formula, space group, theory, result
Ca4Nb2O9, P3c1, HSE06, calculated smallest valence-to-conduction band separation at the same k-point 5.10 eV
MgNiO2, P42/mmc, r2SCAN+U, "mean free path at which the normalized cumulative κph reaches 0.5 at room temperature in r²SCAN+U BTE calculations 388.2 nm; four-phonon contribution to the total scattering rate of heat-carrying phonons at room temperature (BTE, r2SCAN+U) 4.1 %"
V4CP3, P63/mmc, r2SCAN, E_f -0.85 eV per atom
V9CN8, P-6m2, r2SCAN, mean atomic volume 8.6 Å³/atom